formula; functional; remark; result
Zr0.5Ta0.28Nb0.22O2.25 glass; r2SCAN+rVV10; a learned potential made the glass; "cv (harmonic, 500 K) 0.469 J/g·K; cv (harmonic, 600 K) 0.486 J/g·K"
lanthanum hafnium oxynitride glass (Hf/(La+Hf) = 0.27, N/(N+O) = 0.06); r2SCAN+rVV10; a learned potential made the glass; "cv (harmonic, 500 K) 0.343 J/g·K; cv (harmonic, 600 K) 0.351 J/g·K"
silicon-nitrogen-hydrogen glass (72 at.% Si, 5 at.% N and 23 at.% H, density 2.195 g/cm³); r2SCAN+rVV10; a learned potential made the glass; "cv (harmonic, 500 K) 0.967 J/g·K; cv (harmonic, 600 K) 1.01 J/g·K"
silicon-carbon-hydrogen glass (24 at.% Si, 70 at.% C and 6 at.% H, density 2.014 g/cm³); r2SCAN+rVV10; a learned potential made the glass; "cv (harmonic, 500 K) 1.14 J/g·K; cv (harmonic, 600 K) 1.25 J/g·K"
Si0.7Ge0.2Sr0.1O1.9 glass; r2SCAN+rVV10; a learned potential made the glass; "cv (harmonic, 100 K) 0.243 J/g·K; cv (harmonic, 150 K) 0.366 J/g·K; cv (harmonic, 200 K) 0.467 J/g·K; cv (harmonic, 250 K) 0.550 J/g·K; cv (harmonic, 300 K) 0.620 J/g·K; cv (harmonic, 400 K) 0.724 J/g·K"
Nb0.5Zr0.5O2.25 glass; r2SCAN+rVV10; a learned potential made the glass; "cv (harmonic, 100 K) 0.186 J/g·K; cv (harmonic, 150 K) 0.289 J/g·K; cv (harmonic, 200 K) 0.369 J/g·K; cv (harmonic, 250 K) 0.428 J/g·K; cv (harmonic, 300 K) 0.472 J/g·K; cv (harmonic, 400 K) 0.528 J/g·K"
Hf0.57Sr0.43O1.57 glass; r2SCAN+rVV10; a learned potential made the glass; "cv (harmonic, 500 K) 0.356 J/g·K; cv (harmonic, 600 K) 0.365 J/g·K"
Si0.31As0.24Se0.45 glass; r2SCAN+rVV10; a learned potential made the glass; "cv (harmonic, 100 K) 0.224 J/g·K; cv (harmonic, 150 K) 0.284 J/g·K; cv (harmonic, 200 K) 0.321 J/g·K; cv (harmonic, 250 K) 0.344 J/g·K; cv (harmonic, 300 K) 0.359 J/g·K; cv (harmonic, 400 K) 0.376 J/g·K"
Hf0.53Sr0.47O1.53 glass; r2SCAN+rVV10; a learned potential made the glass; "cv (harmonic, 500 K) 0.361 J/g·K; cv (harmonic, 600 K) 0.370 J/g·K"
In0.59Hf0.24Si0.17O1.7 glass; r2SCAN+rVV10; a learned potential made the glass; "cv (harmonic, 100 K) 0.157 J/g·K; cv (harmonic, 150 K) 0.228 J/g·K; cv (harmonic, 200 K) 0.282 J/g·K; cv (harmonic, 250 K) 0.323 J/g·K; cv (harmonic, 300 K) 0.354 J/g·K; cv (harmonic, 400 K) 0.394 J/g·K"
Ta0.44Zr0.33Al0.23O2.1 glass; r2SCAN+rVV10; a learned potential made the glass; "cv (harmonic, 500 K) 0.452 J/g·K; cv (harmonic, 600 K) 0.469 J/g·K"
Al0.52Si0.35Hf0.13O1.74 glass; r2SCAN+rVV10; a learned potential made the glass; "cv (harmonic, 100 K) 0.197 J/g·K; cv (harmonic, 150 K) 0.320 J/g·K; cv (harmonic, 200 K) 0.425 J/g·K; cv (harmonic, 250 K) 0.511 J/g·K; cv (harmonic, 300 K) 0.581 J/g·K; cv (harmonic, 400 K) 0.682 J/g·K"